Calculated properties

A Zn atom (bonded to 4 O; 3.25 Å from the defect) at an O vacancy holding one H (charge -1; as H on metal; the missing O was bonded to 1 In and 3 Zn; nearest metals In at 1.5 Å, Zn at 1.8 Å, Zn at 1.9 Å, Zn at 2.2 Å and In at 3.3 Å) in In-Zn-O in the amorphous phase (In:Zn at. ratio 1:3) was studied in HSE06 on r2SCAN geometries (remark: such values missed their lab check; a learned potential made the glass; it may ionize in a larger cell; metals trap two of the electrons, and in HSE06 such forms are almost never as stable as charge +1; the sign means little, as η is near 1), where its quadrupole coupling C_Q of ⁶⁷Zn equals -23.3 MHz.
a bilayer of α-In2Se3-type Al2Te3 (fourfold side up) on α-In2Se3-type Al2Te3 (fourfold side down) with its upper layer shifted 1/6 of the cell's long diagonal from AbBcA AbCcA stacking (sites lettered from the bottom, anions in capitals, AbBcA BcAaB is at 1/3) was studied in r2SCAN+rVV10 (remark: not checked against measurements), where its energy relative to AbBcA BcAaB stacking equals 53.89 meV per unit cell and its interlayer spacing between the facing atomic planes equals 3.860 Å.
SiCl4/SiCl-covered δ-Ni2Si(100) (b < a < c, Ni-terminated, 3.8 SiCl/nm²) (1.05 nm² cell) was studied in optB88-vdW//rev-vdW-DF2 (remark: the same calculation in rev-vdW-DF2 missed its lab check on clean surfaces), where its adsorption energy (negative if bound) equals -1.05 eV and its change in adsorption energy from the clean surface (positive if weaker) equals -0.06 eV.
Within r2SCAN+rVV10, a vacuum-separated ZrO2 (001) slab containing 6 cation planes and constructed from the non-centrosymmetric orthorhombic structure (space group Pca2_1) (polar axis c, 1×2 cell, with 2 × (OH⁻ added on the positive face and H⁺ added on the negative face), doped with 2 La for Zr and 1 O vacancy per 53 Å² cell, dopants in the outermost cation layer at the polarization's positive face) (remark: not checked against measurements) is found to have a mean effective coordination number of La of 6.1, a mean bond length of La of 2.460 Å, a mean Bader charge of La of 2.17 e, a shortest distance from La to La of 3.71 Å, a shortest distance from La to O vacancy of 2.25 Å and a mean change in the bond vectors far from the dopants of 0.02 Å.
Within r2SCAN molecular dynamics, one impact of a neutral 5 eV F atom on bare TiN(100) (incident along the normal, on a line that passes 1.08 Å from N at the top and 1.12 Å from Ti 0.2 Å below the top, slab at 0 K, depths below the host's highest atom, negative above it) (remark: one trajectory, not a mean) is found to have a distance from the projectile to its nearest atom (at 50.8 fs) of 1.96 Å, a distance from the projectile to its nearest atom (at 62 fs) of 2.01 Å, a distance from the projectile to its nearest atom (at 86.3 fs) of 2.20 Å, a distance from the projectile to its nearest atom (at 122.5 fs) of 2.09 Å, a distance from the projectile to its nearest atom (at 228.9 fs) of 1.74 Å and a distance from the projectile to its nearest atom (at 304.7 fs) of 1.77 Å.
Within r2SCAN on r2SCAN+rVV10 geometries, a Cl atom (in Cl3W; bonded to W; accepting an H bond from O; one of 3 alike) of the adsorbed product of the step O-H* + O-WCl4* → (O)2WCl3* + HCl (earlier: WCl5 binds at O-H and loses Cl as HCl) on hydroxylated α-Al2O3(0001) surface with 15.3 bridging OH groups per nm² (coverage 0.73 per nm²) (remark: the product may have lower forms) is found to have a Bader charge of Cl (ground state) of -0.62 e and a range of the initial-state Cl 2p3/2 shifts over the like atoms (highest less lowest) of 0.63 eV.
Within rev-vdW-DF2, H diffusing outward at the Pt(111) surface (the most weakly bound atom of an adsorbed layer of 10.6 H atoms/nm² (5 per cell), with the others left on the surface, from its most stable site 2.15 to 4.3 Å deep to that up to 2.15 Å deep) (remark: not checked against measurements) is found to have an overall barrier (without zero-point energy) of 0.07 eV, a zero-point correction to the barrier of -0.01 eV and a rate prefactor (300 °C) of 9.5e+12 s⁻¹.
A Mo atom (bonded to 5 Cl, and to Al of the surface) of intact adsorbed MoCl5 on clean Al(111) (coverage 0.91 per nm²) was studied in RPBE ΔSCF on r2SCAN+rVV10 geometries (remark: not checked against measurements; may be in another magnetic state; less sure for a transition metal in a compound), where its core-level Mo 3d5/2 binding-energy shift (relative to Mo bonded to 6 C in gaseous hexacarbonylmolybdenum, after adding the adsorbate-free surface's work function) equals -3.10 eV.
Cd on Ge's site in diamond-cubic Ge (space group Fd-3m) (at the measured lattice, charge -1, spin 1/2, about Cs symmetry, nucleus: Cd with 4 Ge at 2.51 to 2.58 Å, part of the defect, 2.58 Å from the atom with the most spin) was studied in HSE (remark: probably depends on the cell's size; sensitive to the k-mesh), where its net spin on the atom (in its Voronoi cell) equals 0.085 electrons, its net s spin on the atom (in its PAW sphere) equals -0.002 electrons, its net p spin on the atom (in its PAW sphere) equals 0.048 electrons, its net d spin on the atom (in its PAW sphere) equals 0.011 electrons and its net f spin on the atom (in its PAW sphere) equals 0.001 electrons.
Within DD-PBE0 on HSE06 geometries, the B–B complex (B(C)–B(C)) in 3C-silicon carbide (space group F-43m, #216) (3C polytype, charge +1, spin 1/2, about Cs symmetry, nucleus: Si with 2 C at 1.83 to 1.84 Å and 2 B at 1.98 Å, 1.98 Å from the atom with the most spin) (remark: probably depends on the cell's size; the isotropic part lacks core polarization) is found to have an isotropic ²⁹Si hyperfine coupling a of 9.81 MHz and an axial ²⁹Si hyperfine coupling b (A∥ = a + 2b) of 2.88 MHz.
Within DD-r2SCAN, Sb on Ga's site in zinc-blende GaAs (space group F-43m) (net spin 0 μB at charge +2 and 1 μB at charge +1) is found to have a transition level above valence band (+2/+1) of 0.71 eV and a transition level below conduction band (+2/+1) of 0.64 eV.
Within r2SCAN+rVV10, the band of the rock of CH3 bonded to In (2 modes per cell) at the reacting site after the step InMe3 → InMe2* + Me* on clean Mo(110) (1.1 nm² cell) (remark: such values missed their lab check in r2SCAN+rVV10; the product may have lower forms) is found to have a harmonic wavenumber of the band's lowest mode of 668 cm-1 and a harmonic wavenumber of the band's highest mode of 691 cm-1.